Simulation summary

Crystal & Case & Theory & Remark & Result \\
\hline
second transition state in the aqueous cleavage of the Si-Si bond of SiF3-SiH3 (a cluster model of silicon) by HF2⁻ with NH4⁺ & 3 further explicit waters, etchant at 1 mol/L, its parts already together, associative path; at this point: Si-F forms and H transfer & B3LYP-D4/C-PCM & - & Si–Si(leaving group) distance 2.352 Å; absolute value of the imaginary frequency 162 cm^-1; bond-forming Si–F distance 2.343 Å; angle θ between the incipient bond and the bond to the leaving group (LG) 78 deg \\
uncovered β-Ga$_2$O$_3$ (010) surface & ordered monolayer of the amine C18H39N (R-NH2 → RNH2*, R = octadecyl), coverage 1.46 molecules nm⁻², 1 per surface cell & rev-vdW-DF2 & this kind of calculation missed its lab check & film thickness from the topmost atom of the uncoated substrate to the topmost atom of the monolayer, ignoring hydrogen 7.5 Å \\
a Si vacancy near the interface of Al2O3 on Si(001) & 1.8 Å into the Si from interface 2, the lower (001) face of Si against Al2O3, at a site bonded to 4 Si & DFT-HSE06 & one site in one model; shallow levels aren't counted; a nearby site is lower; a lower state of another sort isn't counted; the defect moves or rebonds away from this site; includes a wider rearrangement of the stack; the carrier is trapped on other atoms nearby & charge state of lowest formation energy with E$_F$ at the silicon valence band edge 0.00 e; stable charge state at the Si CBM -1 e \\
OH/H-terminated AlN(10$\bar{1}$0) (one OH per surface Al, one H per surface N) & etch step *Al + *OH + HCl(g) + H2O(g) → *Al-Cl + H2O(g) + H2O(g) (HCl turning OH into H2O, with H2O as the proton's relay), 0.93 nm² supercell & r2SCAN+rVV10 & the saddle covers only a later part of the step; the surface is metastable, as it has a lower form; charges from the smooth valence density & QTAIM charge of the reacting Al atom in the transition state 2.42 e; QTAIM charge of the reacting Cl atom in the transition state -0.82 e \\